Simulation summary

r2SCAN+U gives monoclinic Sm2Mn3O8 (space group C2/m) (remark: 4f moments left out; the magnetic order is undecided) a magnetic moment per atom of 0.8 μ_B/atom.
GGA-PBE gives GdLu3S6 (space group P21/m) a ρ of 6.47 g/cm^3, an E_compound − E_competing phases of 5 meV per atom and a cohesive energy (E_coh) of 5.50 eV/atom.
r2SCAN+U predicts that MnBO3 (space group C2/c) has a magnetic moment per atom of 0.8 μ_B/atom.
r2SCAN+rVV10 predicts that SiOCl2 (space group P-1) has an enthalpy of formation of -2.1 eV/atom.